When an isolated Ru adatom on Ru(0001) with 0.25 ML of Ti substituted into the surface layer is calculated with r2SCAN+rVV10 (remark: the added element's arrangement is assumed), the distance to the nearest Ru atom (at its lowest site) is 2.37 Å, the height above the clean surface's outermost atom (at its lowest site) is 1.63 Å, the Bader charge (at its lowest site) is -0.18 e and the magnitude of its Hirshfeld spin moment (at its lowest site) is 0.74 μB.
We ran PBEsol on the Mo monomer on a monolayer of Ru strained pseudomorphically to Cu(111) (remark: the added element's arrangement is assumed) and found that its distance to the nearest Ru atom (at the easiest hop's saddle) is 2.31 Å, its height above the clean surface's outermost atom (at the easiest hop's saddle) is 1.70 Å, its Bader charge (at the easiest hop's saddle) is 0.58 e and its magnitude of its Hirshfeld spin moment (at the easiest hop's saddle) is 0.00 μB.
We ran PBEsol on a single Rh adatom on one layer of pseudomorphic Ru on Rh(111) (remark: the added element's arrangement is assumed) and found that its distance to the nearest Ru atom (at the easiest hop's saddle) is 2.37 Å, its height above the clean surface's outermost atom (at the easiest hop's saddle) is 1.87 Å, its Bader charge (at the easiest hop's saddle) is -0.12 e and its magnitude of its Hirshfeld spin moment (at the easiest hop's saddle) is 0.00 μB.
When the Mo monomer on a monolayer of Ru strained pseudomorphically to Ir(111) is calculated with r2SCAN+rVV10 (remark: the program warned about an electronic state; the added element's arrangement is assumed), the distance to the nearest Ru atom (at the easiest hop's saddle) is 2.25 Å, the height above the clean surface's outermost atom (at the easiest hop's saddle) is 1.71 Å, the Bader charge (at the easiest hop's saddle) is 0.52 e and the magnitude of its Hirshfeld spin moment (at the easiest hop's saddle) is 0.00 μB.